W₃MoS₈ in No. 44; r²SCAN+D3(BJ); V/N 18 A^3/atom
cinnabar-type mercury selenide, external pressure of 1 GPa; GW (G₀W₀@PBE); calculated bandgap energy 1.2 eV; vs measured: HgSe (F-43m) at ambient pressure: band gap 0.0 eV (zero-gap material)
C₉H₈BrNTe in No. 2; HSE06+D3(BJ) (remark: doubtful: it includes the strain energy of another functional's geometry); formation enthalpy 0.1 eV atom⁻¹
V2AlC MAX phase in P63/mmc; DFT (PBEsol); V/N 12 A^3/atom